{"compound": "cubic BiAuCa2", "space_group": "Fm-3m, cubic", "system": "-0.75% biaxial strain in the (001) plane", "method": "SOGGA", "lowest optical phonon at the zone centre (negative if imaginary) [cm⁻¹]": 37.59}
{"compound": "tetragonal NbTiO4", "space_group": "I-4m2, tetragonal", "system": "+2% uniaxial strain along [001]", "method": "r2SCAN", "lowest optical phonon at the zone centre (negative if imaginary) [cm⁻¹]": 75.63}